Compound & Space group & Case & Method & Result \\
\hline
Ta$_{2}$Ru & I4/mmm & - & MS2 & average DOS within approximately ±0.2 eV of the Fermi level 0.915 states/eV per atom; average Fermi velocity 3.750 10⁵ m/s \\
Ta$_{3}$W$_{2}$Mo & P4/mmm & - & rev-vdW-DF2 & average DOS within approximately ±0.2 eV of the Fermi level 0.721 states/eV per atom \\
SnSiGe$_{2}$ & Pm & - & DFT-r2SCAN & average DOS within approximately ±0.2 eV of the Fermi level 0.018 states/eV per atom \\
V$_{3}$Pd & Pm$\bar{3}$n & on the lattice of V3Ni & r2SCAN+rVV10 & average DOS within approximately ±0.2 eV of the Fermi level 1.449 states/eV per atom \\
PtNi$_{2}$Ga & P4/mmm & - & WC & average DOS within approximately ±0.2 eV of the Fermi level 0.869 states/eV per atom; average Fermi velocity 2.590 10⁵ m/s; spin polarisation near the Fermi level -30.31 %; maximum spin magnetic moment on a single atom 0.312 μB \\
Ti$_{3}$Mo$_{5}$ & Amm2 & - & r2SCAN+SOC & average DOS within approximately ±0.2 eV of the Fermi level 1.096 states/eV per atom \\
MoNi$_{4}$ & I4/m & +3% biaxial strain in the (001) plane & HISS & average DOS within approximately ±0.2 eV of the Fermi level 0.499 states/eV per atom; E$_{strained}$ − E$_{unstrained}$ 13.71 meV/atom; ⟨σ$_{∥}$⟩ (tension positive) 6.366 GPa \\
Co2Zn2Si & P-3m1 & on the lattice of Co2Al2Si & HISS & average DOS within approximately ±0.2 eV of the Fermi level 0.302 states/eV per atom \\